DFT results

crystal & symmetry & case & method & remark & result \\
\hline
intermediate in the gas-phase formation of TaHF4 and BH2F from TaF5 and BH3 via ligand exchange & - & spin singlet, original and newly formed bonds coexisting & PW6B95-D3(BJ)//ωB97X-D3(BJ) & not checked against measurements & ΔH(298 K) relative to separated reactants -63.0 kJ mol⁻¹ \\
β-gallium sesquioxide & - & substitutional C impurity at the O site, O site (CN = 3, incl. 2 Ga_tet), net charge +4, off-site C after relaxation, interstitial-vacancy-pair-like, excl. free-carrier scattering, defect conc. 1E20/cm3 & HSE06 (partly with r²SCAN force constants) + T-matrix and Boltzmann transport & the same calculation in r2SCAN missed its lab check on dopants that give free carriers; rough, as an atom is too loosely held to be harmonic & avg. phonon-defect scattering rate (ΔM only, f = 1.5 THz) 0.0011 ns⁻¹; avg. phonon-defect scattering rate (ΔM only, f = 2 THz) 0.0041 ns⁻¹; avg. phonon-defect scattering rate (ΔM only, f = 3 THz) 0.016 ns⁻¹; avg. phonon-defect scattering rate (ΔM only, f = 4 THz) 0.060 ns⁻¹; avg. phonon-defect scattering rate (ΔM only, f = 6 THz) 0.91 ns⁻¹ \\
InGaZnO4 & P2/m & F on O's site next to interstitial F, Ga and Zn ordered in rows, charge +1, spin 1/2, on the O site with 2 Ga and 2 Zn at a mean 1.99 Å, about C1 symmetry, nucleus: F with 1 Ga at 1.91 Å and 2 Zn at 1.95 to 2.07 Å, part of the defect, 2.33 Å from the atom with the most spin & r²SCAN on HSE06 geometries & in a test radical the isotropic part was over 25% off the all-electron value & Fermi contact hyperfine constant for ¹⁹F 20.6 MHz; ¹⁹F dipolar hyperfine coupling T (A∥ = A_iso + 2T) 42.7 MHz \\
tetragonal LuPt2Si2 & I4/mmm & geometry optimized at the r²SCAN level & PBEsol & - & (ρ₀λ)_a, constant mean free path 12.4 ×10⁻¹⁶ Ω m²; ρλ along the c axis at constant λ 9.21 ×10⁻¹⁶ Ω m²; ρλ product (constant mean free path, from the direction-averaged conductivity) 11.1 ×10⁻¹⁶ Ω m² \\